First-principles data

Q: What does r²SCAN give for Au3SnP7 [P21/m]?
A: The P a-axis RMS displacement at 298 K is 0.079 angstrom, the RMS atomic displacement (P, b axis, 298 K) is 0.078 angstrom and the square root of the c-axis mean-square displacement (MSD) of P at 298 K is 0.078 angstrom.

Task: estimate the r²SCAN result for Cu2Ti3O8 [C2/m].
Answer: O a-axis RMS displacement at 298 K 0.079 angstrom, RMS atomic displacement (O, b axis, 298 K) 0.072 angstrom and square root of the c-axis mean-square displacement (MSD) of O at 298 K 0.077 angstrom

Q: What does r²SCAN give for Ba2Bi2O7 [Imma]?
A: The Ba a-axis RMS displacement at 298 K is 0.082 angstrom, the RMS atomic displacement (Ba, b axis, 298 K) is 0.095 angstrom, the square root of the c-axis mean-square displacement (MSD) of Ba at 298 K is 0.113 angstrom, the Bi a-axis RMS displacement at 298 K is 0.062 angstrom, the RMS atomic displacement (Bi, b axis, 298 K) is 0.062 angstrom and the square root of the c-axis mean-square displacement (MSD) of Bi at 298 K is 0.063 angstrom.

Task: estimate the r²SCAN result for AgCuAl2O4 [P-6m2].
Answer: square root of the c-axis mean-square displacement (MSD) of O at 298 K 0.061 angstrom and square root of the mean-square displacement (MSD) of O along an axis normal to c at 298 K 0.065 angstrom

Q: What does r2SCAN+rVV10 give for Rb3Sc3ThTe8 [R-3m]?
A: The square root of the c-axis mean-square displacement (MSD) of Te at 298 K is 0.115 angstrom and the square root of the mean-square displacement (MSD) of Te along an axis normal to c at 298 K is 0.108 angstrom.

Q: What does r²SCAN give for Ca5(PO4)3Br [P63/m]?
A: The square root of the c-axis mean-square displacement (MSD) of Ca at 298 K is 0.078 angstrom, the square root of the mean-square displacement (MSD) of Ca along an axis normal to c at 298 K is 0.098 angstrom, the square root of the c-axis mean-square displacement (MSD) of P at 298 K is 0.073 angstrom, the square root of the mean-square displacement (MSD) of P along an axis normal to c at 298 K is 0.073 angstrom, the square root of the c-axis mean-square displacement (MSD) of O at 298 K is 0.100 angstrom and the square root of the mean-square displacement (MSD) of O along an axis normal to c at 298 K is 0.106 angstrom.

Task: estimate the r2SCAN+U result for MnInO3 [P63cm].
Answer: square root of the c-axis mean-square displacement (MSD) of Mn at 298 K 0.056 angstrom, square root of the mean-square displacement (MSD) of Mn along an axis normal to c at 298 K 0.074 angstrom, square root of the c-axis mean-square displacement (MSD) of In at 298 K 0.081 angstrom, square root of the mean-square displacement (MSD) of In along an axis normal to c at 298 K 0.061 angstrom, square root of the c-axis mean-square displacement (MSD) of O at 298 K 0.076 angstrom and square root of the mean-square displacement (MSD) of O along an axis normal to c at 298 K 0.078 angstrom

Task: estimate the r²SCAN result for Al3O4F [Cc].
Answer: F a-axis RMS displacement at 298 K 0.071 angstrom, RMS atomic displacement (F, b axis, 298 K) 0.070 angstrom and square root of the c-axis mean-square displacement (MSD) of F at 298 K 0.077 angstrom